{"formula": "LaPd2Ga2", "sg": "I4/mmm", "xc": "DFT (PBEsol)", "remark": "without LO-TO splitting", "ω_max(Γ) [cm-1]": 210}